Simulation summary

Formula; System; Functional; Remark; Result
Si segregated at the fcc Cu Σ5 (310)[001] symmetric tilt GB; taking the place of copper atoms, 1.24 solute atoms per square nanometre; DFT-r2SCAN; -; "minimum Si-Cu distance 2.38 Å; Bader partial charge on the Si solute 0.10 e; expansion normal to the boundary relative to the clean boundary 0.01 Å"
Si substituting for Cu at the (211) twin boundary in θ-CuAl2; 1.36 solute atoms/nm²; DFT-r2SCAN; may include another fault beside the boundary; "minimum Si-Cu distance 2.33 Å; minimum Si-Al distance 2.61 Å; Bader partial charge on the Si solute -1.49 e; expansion normal to the boundary relative to the clean boundary 0.00 Å"